[HSE06 ΔSCF on r2SCAN+rVV10 geometries] F-terminated amorphous HfO₂ (6.7 F nm⁻²), C atom (bonded to 3 H and Si; one of 6 alike) of intact adsorbed SiMe3(NHSiMe3), surface coverage 0.84 nm⁻² (remark: its lab check passed, but had no case like this; one small patch, and a learned potential made the glass; the surface is metastable, as it has a lower form): core-level C 1s binding energy (from the vacuum level of the adsorbate-free surface, calibrated to one measured line) = 289.87 eV